{"formula": "Al5N2AsSb2", "sg": "Cm", "xc": "r2SCAN", "mean first-shell distance at the Al site [Å]": 1.989}
{"formula": "Al6N4PAs", "sg": "P3m1", "case": "on the lattice of Ga6N4PAs", "xc": "r2SCAN", "remark": "doubtful: the result may have an error that comes from the set-up or the analysis", "mean first-shell distance at the Al site [Å]": 2.070}